DFT results

interstitial H in amorphous Ga-Zn oxide (Ga:Zn = 1:1), charge +1, as a hydroxyl whose O is bonded to Ga at 1.98 Å, Zn at 1.98 Å, Zn at 2.00 Å, with the next O 1.53 Å from H
functional: r2SCAN
remark: a learned potential made the glass; this method's wavenumbers just missed their lab check
harmonic vibrational frequency of the O-H stretch: 2680 cm^-1
O–H bond length: 1.019 Å
Bader charge of the hydrogen atom: 0.62 e

α-cristobalite SiO2(101) with 4.9 single silanols per nm², etch step (*O)3Si(OH) + SF4(g) → (*O)3SiF + SF3(OH)(g) (SF4 replacing OH), 1.63 nm² cell
functional: transition-state theory on rev-vdW-DF2//r2SCAN+rVV10
remark: r2SCAN+rVV10 missed its lab check on barriers
log10 of the gas-surface reaction rate per open site in s⁻¹ at 1 Torr and 25 °C, gas phase as the initial state: -7.6
log10 of the gas-surface reaction rate per open site in s⁻¹ at 1 Torr and 250 °C, gas phase as the initial state: -4.2
log10 of the gas-surface reaction rate per open site in s⁻¹ at 1 Torr and 600 °C, gas phase as the initial state: -2.3
base-10 logarithm of the forward rate constant in s⁻¹ at 25 °C, with the adsorbed state as the initial state: -2.4
base-10 logarithm of the forward rate constant in s⁻¹ at 250 °C, with the adsorbed state as the initial state: 3.3
base-10 logarithm of the forward rate constant in s⁻¹ at 600 °C, with the adsorbed state as the initial state: 6.3

antipolar Pbca ZrO2 co-doped with 6.25% Al on the cation sublattice and 3.12% F on the anion sublattice, cell and ions relaxed to zero stress, single Zr30Al2O62F2 SQS cell
functional: HSE06 on r2SCAN+rVV10 geometries
remark: not checked against measurements
calculated bandgap energy (counting any defect levels): 5.28 eV

ferroelectric orthorhombic hafnium oxide, interstitial hydrogen (H_i), charge +1, C1 symmetry, local vibrational mode: the 2nd highest of 3, a bend or wag of H across its bond to O
functional: HSE06 at r2SCAN's lattice
ω_harm: 977 cm^-1

individual Pt atom on the (110) surface of W
functional: r2SCAN+rVV10
nearest-neighbor W distance at the saddle point of the minimum-barrier hop: 2.46 Å
height h at the TS of the most favorable hop, above the top atom of the clean surface: 2.00 Å
Bader charge at the saddle point for the most favorable hop: -0.76 e
size of the adatom's Hirshfeld spin moment at the activated state of the easiest hop: 0.00 Bohr magnetons

aluminum arsenide in F-43m, no. 216, cleavage along the (110) plane, aluminum and arsenic in the top layer of each fracture surface, split between planes spaced 2.01 Å apart
functional: r2SCAN
unrelaxed separation energy at an opening displacement of 1.05 Å: 1.471 J/m^2
unrelaxed separation energy at an opening displacement of 1.4 Å: 1.932 J/m^2
unrelaxed separation energy at an opening displacement of 1.9 Å: 2.356 J/m^2
unrelaxed separation energy at an opening displacement of 2.6 Å: 2.620 J/m^2
unrelaxed separation energy at an opening displacement of 3.6 Å: 2.732 J/m^2
ideal work of separation (rigid, fully separated): 2.765 J/m^2

IrF4 on Al/Ir-terminated IrAl(110)
functional: detailed balance with unit sticking on RPBE//rev-vdW-DF2
remark: the same calculation in rev-vdW-DF2 missed its lab check on binding energies
lg(k_des/s⁻¹) at T = 200 °C: -19.3
lg(k_des/s⁻¹) at T = 300 °C: -12.7
lg(k_des/s⁻¹) at T = 400 °C: -8.2

AlH(CH3)Br adsorbed on Al/Sc-terminated Al3Sc(111)
functional: detailed balance with unit sticking on rev-vdW-DF2
remark: this method missed its lab check on binding energies; some starts fell apart, so it may be short-lived
lg(k_des/s⁻¹) at T = 200 °C: -1.3
lg(k_des/s⁻¹) at T = 300 °C: 1.9
lg(k_des/s⁻¹) at T = 400 °C: 4.1

HZO in Pc, no. 7, carbon-for-oxygen substitution (CO), polar orthorhombic phase, Hf and Zr in alternate (001) planes, charge +2, on the O site with 2 Hf at 2.12 to 2.24 Å and 2 Zr at 2.15 to 2.26 Å, atom: C with 2 O at 1.48 to 1.50 Å, 1 Hf at 2.18 Å and 2 Zr at 2.22 to 2.81 Å, part of the defect
functional: HSE06 ΔSCF on r2SCAN geometries
remark: such values missed their lab check
C 1s BE shift referenced to the carbon-on-oxygen defect with charge -2: 5.35 eV

the gas-phase reaction NiCl2(NCMe) → NiCl2 + MeCN, NCMe: acetonitrile
functional: PBE0-D3(BJ)
interatomic distance from nickel to the nitrogen atom of the leaving ligand in the reactant: 1.965 Å
total Wiberg-Mayer bond order to the leaving ligand: 0.29
relaxed stretching force constant of the bond being broken: 119 N/m
Bader charge of the leaving ligand in the reactant: 0.10 e
bond snapping energy (electronic, unrelaxed fragments): 109 kJ mol⁻¹

AlN(10-10), with one F on each top Al and one H on each top N, after adsorbing 6.5 HF per nm², removal of one surface atom as NH3(g), 0.93 nm² cell
functional: HSE06//r2SCAN+rVV10
remark: not checked against measurements; a rebuilt layer, which a real surface needn't reach; an upper bound
ΔE_rem (minimum over sites found, any ligands supplied by the surface): 1.22 eV

elementary step CHOH* → CH* + OH* over the Si termination of hexagonal MoSi2(10-11)
functional: rev-vdW-DF2
remark: not checked against measurements
reaction energy at infinite separation of the adsorbed species: -1.50 eV

amorphous In-Ga-Zn oxide (In:Ga:Zn = 1:3:2), Ga atom (bonded to 4 O; 3.66 Å from the defect) at an O vacancy holding one H (charge -1; as H on metal; the missing O was bonded to 1 In, 1 Ga and 2 Zn; nearest metals Ga at 1.5 Å, Zn at 1.9 Å, Zn at 2.6 Å, In at 2.7 Å and Ga at 3.6 Å)
functional: LAK on r2SCAN geometries
remark: such values missed their lab check; a learned potential made the glass; it may ionize in a larger cell; metals trap two of the electrons, and in HSE06 such forms are almost never as stable as charge +1
⁷¹Ga QCC (C_Q): -18.9 MHz

Si(001)-(2×1):Cl, reaction SiH2(g) + Cl* → SiH2Cl* (insertion in a surface bond) at a surface Si atom, 2.36 nm² surface cell
functional: RPBE//r2SCAN+rVV10
remark: not checked against measurements; a structure isn't fully relaxed
reaction energy from separated reactants to product: -2.23 eV

CH3CH2CH2(ads) → CH3CH2CH(ads) + H(ads) on the Ir(211) surface
functional: harmonic transition-state theory on RPBE//rev-vdW-DF2
lg(k_fwd/s⁻¹) at 200 °C: 12.6
lg(k_fwd/s⁻¹) at 300 °C: 12.8
lg(k_fwd/s⁻¹) at 400 °C: 12.9
log10 of the backward rate constant in site⁻¹ s⁻¹ at 300 °C and unit coverages: 7.6

zinc-doped Hf0.5Zr0.5O2 in the polar Pca2_1 phase, Zn on 9.38% of cation sites with compensating V_O on 4.69% of O sites, cell and ions relaxed to zero stress, single Zr15Hf14Zn3O61 SQS cell
functional: PBEsol
remark: linear only in small fields
average low-frequency dielectric constant at constant strain: 25.9
static dielectric tensor component ε_11 at fixed strain, with 1 along the long axis a: 21.9
static dielectric constant along b at fixed strain: 26.5
static dielectric constant along the polar c axis at fixed strain: 29.1

zincblende boron phosphide, nickel-for-boron substitution (NiB)
functional: HSE06
distance between Ni and its nearest neighbor P in the -2 charge state: 2.07 Å
Ni dopant offset from the lattice site at q = -2: 0.10 Å

conversion of adsorbed CHCHCHC and adsorbed oxygen into adsorbed CCHCHC and adsorbed OH on Ru(0001)
functional: RPBE//rev-vdW-DF2
ΔE‡ from the separately adsorbed reactants: 1.49 eV

the gas-phase dissociative electron attachment e⁻ + MoCpF2 → MoCpF⁻ + F
functional: ωB97M-V//ωB97X-D3(BJ)
remark: not checked against measurements; a ground state's spin is unsure
thermochemical threshold E_th(0 K): 4.28 eV

reaction Co(acac)3* → Co(CH3C(O)CHC(CH2)O)(acac)2* + H* on Al/Co-terminated CoAl(110), acac: acetylacetonate
functional: harmonic transition-state theory on rev-vdW-DF2
remark: this method missed its lab check on barriers
lg(k_fwd/s⁻¹) at 200 °C: 11.9
lg(k_fwd/s⁻¹) at 300 °C: 12.0
lg(k_fwd/s⁻¹) at 400 °C: 12.1
log10 of the reactive uptake coefficient per gas-surface collision at T = 300 °C: 0.0

amorphous InGaZnO4, O atom (bonded to 2 In and 1 Ga; 2.60 Å from the defect) at interstitial H (charge -1; as H on metal; nearest metals In at 1.7 Å, Ga at 1.9 Å, Ga at 2.9 Å, In at 3.4 Å and In at 3.5 Å)
functional: LAK on r2SCAN geometries
remark: such values missed their lab check; a learned potential made the glass; usually not the lowest form at this charge
C_Q(¹⁷O): 3.54 MHz

NH3 on hydroxylated β-Ga2O3(010) (5.8 terminal and 5.8 bridging OH per nm²), intact molecule, surface coverage 0.73 nm^-2
functional: RPBE-D3//r2SCAN+rVV10
remark: not checked against measurements
E_slab+ads − E_slab − E_ads,free: -1.03 eV

gas-phase dissociation CF2ClCF2Cl⁻ (much stretched) → CF2ClCFCl + F⁻, parent molecule: 1,2-dichlorotetrafluoroethane
functional: ωB97M-V//ωB97X-D3(BJ)
remark: not checked against measurements
dissociation energy D_0: 2.34 eV

β-Si3N4(0001) with 6.0 surface NH2 and 6.0 surface NH species per square nanometre, reaction N-H* + AlMe2Cl → N-AlMeCl* + CH4 (first ligand exchange), 1.50 nm² surface cell
functional: ωB97M-V//r2SCAN+rVV10 with a CCSD(T) cluster correction
remark: not checked against measurements
adsorption energy of the reactant before it reacts (negative values mean binding): -1.79 eV
reaction energy with both reactants and products at infinite separation: -1.41 eV
energy change from separated reactants to products still adsorbed on the surface: -1.59 eV
desorption energy of the gaseous product: 0.17 eV